First-principles data

Within DD-PBE0 on HSE06 geometries, a lanthanum–gallium defect pair (La(Al)–Ga(Al)) in corundum (aluminium oxide) (charge +1, spin 1/2, about C1 symmetry, nucleus: Al with 6 O at 1.83 to 1.95 Å, 1.92 Å from the atom with the most spin) is found to have a quadrupole coupling constant C_Q(²⁷Al) of 3.42 MHz and a ∫(ρ↑ − ρ↓) dV over the atom's Voronoi cell of 0.001 electrons. Within DD-PBE0 on HSE06 geometries, a magnesium–gallium defect pair (Mg(Al)–Ga(Al)) in wurtzite aluminium nitride [P63mc, no. 186] (charge 0, spin 1/2, about Cs symmetry, nucleus: Al with 4 N at 1.88 to 1.89 Å, 2.89 Å from the atom with the most spin) is found to have a quadrupole coupling constant C_Q(²⁷Al) of 1.29 MHz and a ∫(ρ↑ − ρ↓) dV over the atom's Voronoi cell of -0.005 electrons.